| formula | system | functional | remark | result |
|---|---|---|---|---|
| single gas-phase pair of neutral Hf and Hg atoms | lowest-energy electronic solution found, vs. two non-interacting atoms | scalar-relativistic r²SCAN | not checked against measurements | interaction energy (0.45 Å apart) 7617.3 eV; interaction energy (0.5 Å apart) 5353.6 eV; interaction energy (0.6 Å apart) 2719.2 eV; interaction energy (0.7 Å apart) 1495.7 eV; interaction energy (0.8 Å apart) 860.4 eV; interaction energy (0.9 Å apart) 511.7 eV |
| single gas-phase pair of neutral Hf and Tl atoms | lowest-energy electronic solution found, vs. two non-interacting atoms | scalar-relativistic CCSD(T) | not checked against measurements; lacks spin-orbit coupling, which matters here | interaction energy (2.2 Å apart) 1.217 eV; interaction energy (2.4 Å apart) -0.313 eV; interaction energy (2.6 Å apart) -1.095 eV |
| single gas-phase pair of neutral La and Pb atoms | lowest-energy electronic solution found, vs. two non-interacting atoms | scalar-relativistic PBE0 | not checked against measurements; lacks spin-orbit coupling, which matters here | interaction energy (2 Å apart) 6.903 eV; interaction energy (2.2 Å apart) 1.838 eV; interaction energy (2.4 Å apart) -0.634 eV; interaction energy (2.6 Å apart) -1.614 eV |